Simulation summary

rhombohedral LaCrAs2(11-20) surface (R-3m), 6.0 Å thick / HSEsol / work function: 3.70 eV
orthorhombic Sc2TiRu3Si3(010) surface (Amm2), 17.4 Å thick / r2SCAN meta-GGA / work function: 3.85 eV
W3GeSi5, (110) film, about 9 Å thick / r2SCAN meta-GGA / work function: 4.36 eV
tetragonal TiRu3RhAl3(110) surface (P4mm), 10.6 Å thick / HSE06 hybrid DFT / work function: 4.62 eV
Zr2FeIn, (110) film, thickness ≈ 9 Å, indices referred to the ordered cell, Sn substituted for the outermost In / BEEF-vdW / work function: 4.05 eV
monoclinic RuPtO4(010) surface (P21/c), 6.7 Å thick / TM / work function: 6.08 eV
hexagonal ScTiNi(10-10) surface (P-62m), 14.5 Å thick / GGA-PBEsol / work function: 3.51 eV
monoclinic Pd6CuGa5(001) surface (P2/m), 12.3 Å thick / HSE12s / work function: 4.73 eV